First-principles data

cubic ruthenium monosilicide (Pm-3m, No. 221), tensile axis ∥ [100], all other σ_ij = 0; r²SCAN; interatomic distance for the most elongated Ru–Ru neighbor pair under 0% tensile strain 2.913 angstrom; interatomic distance for the most elongated Ru–Ru neighbor pair under 1% tensile strain 2.942 angstrom; interatomic distance for the most elongated Ru–Ru neighbor pair under 2.5% tensile strain 2.986 angstrom; interatomic distance for the most elongated Ru–Ru neighbor pair under 5% tensile strain 3.059 angstrom; interatomic distance for the most elongated Ru–Ru neighbor pair under 7.5% tensile strain 3.132 angstrom
cubic ruthenium aluminide (Pm-3m, No. 221), compression ∥ [110], all other σ_ij = 0; r²SCAN (remark: run without spin, though a magnetic state lies lower at the highest stress; past the first instability in r2SCAN); separation r(Ru–Ru) of the neighboring atoms pulled apart most under compression to 12% strain 3.194 angstrom; separation r(Ru–Ru) of the neighboring atoms pulled apart most under compression to 14% strain 3.252 angstrom; separation r(Ru–Ru) of the neighboring atoms pulled apart most under compression to 15% strain 3.284 angstrom; separation r(Ru–Ru) of the neighboring atoms pulled apart most under compression to 16% strain 3.321 angstrom
Ru (P63/mmc), in compression along [0001], other stresses relaxed; r²SCAN; separation r(Ru–Ru) of the neighboring atoms pulled apart most under compression to 10% strain 2.807 angstrom; separation r(Ru–Ru) of the neighboring atoms pulled apart most under compression to 12% strain 2.847 angstrom; separation r(Ru–Ru) of the neighboring atoms pulled apart most under compression to 14% strain 2.893 angstrom; separation r(Ru–Ru) of the neighboring atoms pulled apart most under compression to 16% strain 2.949 angstrom; separation r(Ru–Ru) of the neighboring atoms pulled apart most under compression to 18% strain 3.037 angstrom